First-principles data

Compound; Symmetry; Case; Functional; Remark; Result
antiferrodistortive SrTiO3; -; nearest-neighbor Al_Ti–Vac_O pair, charge +2, spin 1/2, on the O site with 4 Sr and 2 Ti at a mean 2.49 Å, about C1 symmetry, nucleus: Ti with 6 O at 1.83 to 2.28 Å, 2.28 Å from the atom with the most spin, mean of 2 alike; DD-PBE0 on HSE06 geometries; some of the distortion may be the host's own; "isotropic ⁴⁷Ti hyperfine coupling a 0.75 MHz; axial ⁴⁷Ti hyperfine coupling b (A∥ = a + 2b) -0.29 MHz; quadrupole coupling eQVzz/h of ⁴⁷Ti 30.2 MHz; net spin on the atom (in its Voronoi cell) -0.005 electrons"
amorphous phase of In-Ga-Zn-O with 1:3:2 cation stoichiometry; -; "Ga atom (with a share of the trapped electrons; neighbours O at 1.91, 1.91 and 1.98 Å; nearest metal In at 2.68 Å; 2.96 Å from the defect) at interstitial H (charge -1; as a hydroxyl; nearest metals Ga at 2.4 Å, Zn at 2.4 Å, In at 2.7 Å, Ga at 3.0 Å and Ga at 3.0 Å)"; HSE06 ΔSCF on r²SCAN geometries; "not checked against measurements; a learned potential made the glass; metals trap two of the electrons, and in HSE06 such forms are almost never as stable as charge +1; without the cell's charged background, about 0.2 eV higher per unit of positive charge"; core-level Ga 2p binding-energy shift (relative to its element's mean in the defect-free film) -0.75 eV
bare monoclinic HfO2(-111); -; reaction SiH3(NiPr2) → SiH3* + NiPr2* (dissociative adsorption), 1.31 nm² cell; HSE06-D3(BJ)//r²SCAN+rVV10; "r2SCAN+rVV10 missed its lab check on barriers; a higher saddle may lie on the way"; "activation barrier (from the adsorbed state) 0.08 eV; transition-state energy (relative to the separated reactants) -1.55 eV; reverse barrier 0.02 eV; overall barrier (largest rise from any state to a later one) 0.08 eV"
wurtzite InN; P63mc; C on In's site, charge +1, C relaxed off the site, no free-carrier scattering, 1e20 defects/cm³, averaged over directions; PBEsol (partly with r²SCAN force constants) + T-matrix and Boltzmann transport; "the same calculation in r2SCAN missed its lab check on dopants that give free carriers; the defect's scattering is probably a little low; from a small supercell, whose images affect the defect strongly; the host's gap nearly or wholly closes in this functional"; "lattice thermal conductivity at 300 K (free paths limited by boundaries to 20 nm) 7.26 W/(m K); lattice thermal conductivity at 300 K (free paths limited by boundaries to 100 nm) 11.9 W/(m K); lattice thermal conductivity at 300 K (free paths limited by boundaries to 1000 nm) 16.6 W/(m K)"